compound, symmetry, theory, plasma frequency [eV], rms Fermi velocity [×10⁵ m/s], resistivity times mean free path [×10⁻¹⁶ Ω m²], lowest plasma frequency [eV], highest plasma frequency [eV], resistivity times mean free path along best axis [×10⁻¹⁶ Ω m²]
Ca5Cu3, "I4/mcm, #140", r2SCAN, 3.18, 4.30, 21.9, 3.00, 3.27, 20.6
La2RuSe, "P4mm, #99", r²SCAN+rVV10, 2.12, 4.70, 54.4, 1.82, 2.26, 50.8
La2NiPt3As4, "P-4m2, #115", r2SCAN, 3.66, 6.02, 22.8, 2.22, 4.20, 17.2
La2AlGe, "P21/m, #11", r2SCAN, 2.08, 3.58, 42.8, 0.85, 2.98, 22.2
CaPd2Zn2, "I4/mmm, #139", r2SCAN, 5.28, 7.96, 15.0, 4.39, 5.68, 13.4
Ti2V2Al, "C2/m, #12", r2SCAN, 2.28, 2.47, 24.7, 1.81, 2.68, 18.4
Hf3O, "P6322, #182", r2SCAN, 2.80, 2.95, 20.3, 2.01, 3.93, 10.3
LaRhAg2, "I4/mmm, #139", r2SCAN, 3.78, 7.31, 25.7, 3.77, 3.78, 25.3
Y2MnIr4Ga3, "P-4m2, #115", r2SCAN, 2.54, 3.54, 29.3, 2.54, 2.55, 28.1
Pd8Cu2Ag, "C2/m, #12", r2SCAN, 4.07, 2.88, 11.5, 3.55, 4.39, 9.23
Co2FeAl, P4/mmm, r2SCAN, 4.58, 6.74, 16.6, 4.54, 4.66, 16.5
Ba3Ga2Ge2, "C2/m, #12", r2SCAN, 2.06, 3.20, 39.2, 1.50, 2.41, 30.0